First-principles data

gaseous Si(nPr)(OMe), name: methoxo(propyl)silicon / PBE0-D3(BJ)//ωB97X-D3(BJ) (remark: not checked against measurements) / vertical ionization energy: 7.93 eV / adiabatic ionization energy: 7.44 eV / adiabatic electron affinity: 0.30 eV / anion vertical detachment energy: 0.48 eV